First-principles data

| Compound | Case | Functional | Remark | E_a relative to separately adsorbed reactants [eV] |
|---|---|---|---|---|
| the reaction SiH4* + Br* → SiH3* + HBr* on Mo(110) precovered with 6.2 Br per nm² | 1.12 nm² cell | optB88-vdW//rev-vdW-DF2 | the same calculation in rev-vdW-DF2 missed its lab check on clean surfaces' barriers; an adsorbed state may be short-lived; it may split as it lands; the barrier may be too high, as the path starts above the reactants' lowest state; only an estimate, as no saddle converged; further bonds break past the saddle | 2.32 |
| reaction Ru(EtCp)(dmpd)* + H* → Ru(EtCp)* + Hdmpd* on Ru(10-11) | Hdmpd: 2,4-dimethyl-1,3-pentadiene, dmpd: 2,4-dimethylpentadienyl | rev-vdW-DF2 | this method missed its lab check; the path may rise further; only an estimate, as no saddle converged | 0.87 |
| CH3CO* + O* → CH2CO* + OH* on Ir(211) | - | RPBE//rev-vdW-DF2 | the barrier may be too low, as DFT didn't follow the whole path | 1.96 |
| Langmuir–Hinshelwood step Rh(CH2CHCH2)3* + H* → Rh(CH2CHCH2)2* + CH3CHCH2* on the (111) surface of Rh precovered with 12.7 H per nm² | 1.57 nm² cell | r²SCAN+rVV10//rev-vdW-DF2 | the same calculation in rev-vdW-DF2 missed its lab check on clean surfaces' barriers; the path may rise further; only an estimate, as no saddle converged; the slab's lower magnetic state isn't used | 0.50 |